Sr₂AgCuO₄ (P4/mmm, no. 123), mobile holes (h⁺) by HSE06 + spin-orbit coupling => Seebeck coefficient S at T = 900 K and doping concentration 1e+18 cm⁻³ 38 μV/K, Seebeck coefficient S at T = 900 K and doping concentration 1e+19 cm⁻³ 38 μV/K, Seebeck coefficient S at T = 900 K and doping concentration 1e+20 cm⁻³ 39 μV/K, Seebeck coefficient S at T = 900 K and doping concentration 1e+21 cm⁻³ 40 μV/K
C12H22CaO14 (C2) by r2SCAN+rVV10 and r2SCAN => elastic constant C44 6.9 GPa, elastic constant C55 7.2 GPa, elastic constant C66 21.3 GPa, elastic constant C15 -4.5 GPa, elastic constant C25 -1.2 GPa, elastic constant C35 -4.9 GPa
LaAu₂Si₂ (I4/mmm, no. 139) by PBEsol + spin-orbit coupling => temperature coefficient of resistivity at room temperature 0.36 % per K, specific electrical resistance at 77 K 3.4 μΩ-cm, lowest 8 nm nanowire resistivity among the three axes at room temperature 34 μΩ-cm, electronic mean free path λ at room temperature weighted by contribution to the current 10 nm, transport relaxation time τtr (Drude model, 300 K) 12 fs, electronic part of the thermal conductivity at room temperature derived from the electrical resistivity via the W–F law 41 W m⁻¹ K⁻¹
Ba₂Ca(BO₃)₂ (C2/m, no. 12), at 600 K by r²SCAN => frequency at which the normalised accumulated lattice thermal conductivity reaches 50% 54 cm⁻¹, frequency at which the normalised accumulated lattice thermal conductivity reaches 90% 262 cm⁻¹
Rh₃Bi₂S₂ (C2/m, no. 12) by r2SCAN + spin-orbit coupling (remark: The undoped crystal's own electrons and holes change the coefficient by 10 μV/K or more up to 10²¹ per cm³ at 300 K, up to 10²¹ at 600 K and up to 10²¹ at 900 K, and the second set's often at heavier doping and lower temperature too. Those values, of which some even have their sign reversed, hang on the overlap, and on giving electrons and holes the same relaxation time. r2SCAN can close a real gap) => undoped thermopower S at room temperature with relaxation time inversely proportional to the DOS -4 μV/K, undoped thermopower S at 600 K with relaxation time inversely proportional to the DOS -14 μV/K, undoped thermopower S at 900 K with relaxation time inversely proportional to the DOS -18 μV/K
dicalcium stannide (Ca₂Sn) (Pnma, no. 62), at 300 K by r²SCAN => lattice thermal conductivity 1.5 W m⁻¹ K⁻¹, isotopically pure κph 1.5 W m⁻¹ K⁻¹, lattice thermal conductivity including grain-boundary scattering (100 nm grains) 1.1 W m⁻¹ K⁻¹, thermal diffusivity due to phonons 1.2 mm²/s, ρc_v 1.25 MJ/(m³ K), mode-heat-capacity-weighted average anharmonic linewidth as a percentage of frequency 2.2
CaAgAlF₆ (P-31c, no. 163), electron carriers by HSE06 + spin-orbit coupling => Seebeck coefficient S at T = 900 K and doping concentration 1e+18 cm⁻³ -572 μV/K, Seebeck coefficient S at T = 900 K and doping concentration 1e+19 cm⁻³ -375 μV/K, Seebeck coefficient S at T = 900 K and doping concentration 1e+20 cm⁻³ -190 μV/K
Sc₂Co₃Si (P6₃/mmc, no. 194) by r²SCAN => r.m.s. amplitude of thermal vibration of Sc along the c-axis at T = 298 K 0.077 Å, Sc RMS displacement ⊥ c at 298 K 0.077 Å, r.m.s. amplitude of thermal vibration of Co along the c-axis at T = 298 K 0.068 Å, Co RMS displacement ⊥ c at 298 K 0.072 Å, r.m.s. amplitude of thermal vibration of Si along the c-axis at T = 298 K 0.074 Å, Si RMS displacement ⊥ c at 298 K 0.072 Å
YSc₂N₃ (P-3m1, no. 164) by r2SCAN + spin-orbit coupling (remark: The undoped crystal's own electrons and holes change the coefficient by 10 μV/K or more up to 10¹⁹ per cm³ at 600 K and up to 10²⁰ at 900 K, and the second set's often at heavier doping and lower temperature too. Those values, of which some even have their sign reversed, hang on the gap, and on giving electrons and holes the same relaxation time. r2SCAN usually makes a gap too narrow. HSE06 gives these bands a gap of 0.91 eV) => undoped thermopower S at room temperature with relaxation time inversely proportional to the DOS -241 μV/K, undoped thermopower S at 600 K with relaxation time inversely proportional to the DOS -210 μV/K, undoped thermopower S at 900 K with relaxation time inversely proportional to the DOS -173 μV/K
SrFeRhO₆ (P312, no. 149) by r2SCAN+U and HSE06 (remark: signs depend on the cell's orientation) => piezoelectric modulus e14 0.00 C/m2, piezoelectric modulus e22 -0.21 C/m2
CuSiAsS (R3m, no. 160) by r²SCAN => root-mean-square displacement of Cu along one axis at 298 K 0.112 Å, root-mean-square displacement of Si along one axis at 298 K 0.082 Å, root-mean-square displacement of As along one axis at 298 K 0.079 Å, root-mean-square displacement of S along one axis at 298 K 0.091 Å
ZnSe (R3m) by HSE06 => high-frequency dielectric constant 5.99, refractive index 2.45, n_max − n_min 0.014, electronic zero-frequency reflectivity R(0) 0.176, optical polarizability 6.78 Å³ per formula unit [observed: ZnSe (cubic, F-43m): refractive index = 2.6 (single crystal, at 633 nm); ZnSe (phase not stated): electronic permittivity = 5.9 (optical dielectric constant)]